When hexagonal NiZrGe [P-62m] is calculated with r²SCAN+rVV10, the magnetic moment per atom is 0.00 Bohr magnetons per atom.
When orthorhombic Hf2BN [Cmcm] is calculated with r2SCAN, the magnetic moment per atom is 0.00 Bohr magnetons per atom.
When cubic Zn20Ru2Y [Fd-3m] is calculated with r2SCAN, the magnetic moment per atom is 0.00 Bohr magnetons per atom.
When tetragonal Ta16Ca7TeO48 [I4/mmm] is calculated with r²SCANh, the magnetic moment per atom is 0.00 Bohr magnetons per atom.
When ZnMn2O3 [C2/m] is calculated with r2SCAN, the magnetic moment per atom is 0.00 Bohr magnetons per atom.
When orthorhombic Al2Ba6TeO12 [Fmmm] is calculated with r²SCAN+rVV10, the magnetic moment per atom is 0.00 Bohr magnetons per atom.
When monoclinic Ta8TiGd7O32 [C2] is calculated with r2SCAN (remark: the magnetic order is undecided), the magnetic moment per atom is 0.12 Bohr magnetons per atom.
We ran OFR2 on hexagonal iron carbide (Fe3C) [P6322] and found that its magnetic moment per atom is 1.54 Bohr magnetons per atom. When Fe3C (cementite, Pnma) is measured, the saturation moment per atom is 1.2 μB (291 K, average per Fe atom at 18 C).
When orthorhombic CsAlO4Te [Cmc21] is calculated with r2SCAN, the magnetic moment per atom is 0.00 Bohr magnetons per atom.
We ran r²SCAN+rVV10 on orthorhombic HfRb2O3 [Cmcm] and found that its magnetic moment per atom is 0.00 Bohr magnetons per atom.
When tetragonal NaCaMg4Cr4Si5O24As [I-4c2] is calculated with r²SCAN+U, the magnetic moment per atom is 0.00 Bohr magnetons per atom.
We ran r2SCAN on cubic In2AgO4 [Fd-3m] and found that its magnetic moment per atom is 0.14 Bohr magnetons per atom.
We ran r2SCAN on hexagonal Ru3Ni16CoLa4 [P-6] (remark: the magnetic order is undecided) and found that its magnetic moment per atom is 0.49 Bohr magnetons per atom.
When monoclinic Al20Ga6NiNa2O41 [C2/m] is calculated with r2SCAN, the magnetic moment per atom is 0.00 Bohr magnetons per atom.
We ran r2SCAN on NaYZrSbBr [I4/mmm] and found that its magnetic moment per atom is 0.00 Bohr magnetons per atom.
We ran r²SCAN+rVV10 on tetragonal lithium gallium telluride (LiGaTe2) [P41212] and found that its magnetic moment per atom is 0.00 Bohr magnetons per atom.